thermal ALD of CoSi2 on Co/Si-terminated CoSi2(110) from Co(Me-amd)2, then SiH3Cl (doses: 10 Pa for 2 s then 100 Pa for 10 s, with 5 s purges, Me-amd: N,N'-dimethylacetamidinate) was studied in a mean-field microkinetic model on optB88-vdW//rev-vdW-DF2 (worse than guessing on published processes) (remark: this model missed its lab check; the model has no sink for the precursor's carbon, so any that stays limits growth; saturation is unsure, as dense layers rebuild the surface; no growth of CoSi2, with solid SiC favoured; that may be false, as this functional puts deposition too far uphill), where its net GPC (Co, 200 °C) equals 0.00 atoms/nm², its net GPC (Si, 200 °C) equals 0.00 atoms/nm², its net GPC (Co, 400 °C) equals 0.00 atoms/nm² and its net GPC (Si, 400 °C) equals 0.00 atoms/nm².